Simulation summary

wurtzite AlN (P63mc), Sn on Al's site, charge 0, spin 1/2, about Cs symmetry, nucleus: Al with 4 N at 1.88 to 1.91 Å, 3.0 Å from the atom with the most spin, mean of 2 alike by DD-PBE0 on HSE06 geometries (remark: this charge is never the stable one) => ²⁷Al CQ -2.24 MHz, net unpaired spin inside the atomic Voronoi polyhedron 0.026 electrons
alpha-Al2O3, H interstitial paired with substitutional Zr on the Al site, charge -2, spin 1, about C3 symmetry, nucleus: Al with 6 O at 1.81 to 1.99 Å, 3.64 Å from the atom with the most spin, mean of 3 alike by r²SCAN on HSE06 geometries => ²⁷Al CQ -4.73 MHz, net unpaired spin inside the atomic Voronoi polyhedron 0.004 electrons